Calculated properties

According to WC, HfZrO4 (Pc) (-1.5% biaxial strain in the (001) plane) (remark: doubtful) has an average electron effective mass of 1.93 m_e.
At the r2SCAN meta-GGA level, monoclinic ordered Ga0.5In0.5N (Cm, No. 8) shows an average electron effective mass of 0.07 m_e.
According to WC, tetragonal ordered Hf0.75Ti0.25S2 (P-4m2, No. 115) has an average electron effective mass of 0.16 m_e.
At the DFT (PBE) level, tetragonal SnTi2Sr3O9 (P4/mmm, No. 123) (+2.4% uniaxial deformation along [100], cell otherwise fixed) shows an average electron effective mass of 0.67 m_e.
At the r2SCAN meta-GGA level, orthorhombic ordered Zr0.75Hf0.25O2 (Pmm2, No. 25) (+3% uniaxial deformation along [001], cell otherwise fixed) shows an average electron effective mass of 0.93 m_e.
At the r2SCAN meta-GGA level, InCu7O4 (C2/m) shows an average electron effective mass of 0.19 m_e.
At the r2SCAN+rVV10 level, tetragonal PbGeO2 (P4/nmm, No. 129) shows an average electron effective mass of 0.37 m_e.
At the DFT (PBEsol) level, orthorhombic Al6P5As (C222, No. 21) shows an average electron effective mass of 0.31 m_e.
According to mBJ, rhombohedral ordered In0.2Al0.8N (R-3m, No. 166) (under biaxial strain of -0.75% in the (0001) plane) (remark: doubtful) has an average electron effective mass of 0.48 m_e.
At the PBE+D4 level, cubic double perovskite AlSr2SbO6 (+2.25% uniaxial strain parallel to [110]) shows an average electron effective mass of 0.24 m_e.
According to r2SCAN meta-GGA, tetragonal GeO2 (under biaxial strain of -1% in the (100) plane) has an average electron effective mass of 0.27 m_e.
According to GFN1-xTB (tight binding), a sheet of ordered MoS1.5Se0.5 (+2% in-plane biaxial strain) has an average electron effective mass of 0.53 m_e.